Simulation summary

r2SCAN predicts that the MnP-type NiSi(010) / CsCl-type NiAl(110) junction (bottom-to-top order, 3:8 surface-cell match, maximum strain 2.8%, 6° twist between close-packed rows of successive crystals) (remark: an idealized interface; a lower structure may exist) has a net Bader charge per area of the lower NiSi of -2.9 e/nm² and a net Bader charge per area of the upper NiAl of 2.9 e/nm².
r2SCAN gives the MnP-type NiSi(010) / about 5 Å of melt-quenched TiN / MnP-type NiSi(010) junction (lowest-energy of 3 small samples, layers listed bottom to top, close-packed rows parallel) (remark: a learned potential made the glass; the film has reacted with the leads) a net Bader charge per area of the lower NiSi of 0.4 e/nm², a net Bader charge per area of the TiN of -0.7 e/nm² and a net Bader charge per area of the upper NiSi of 0.3 e/nm².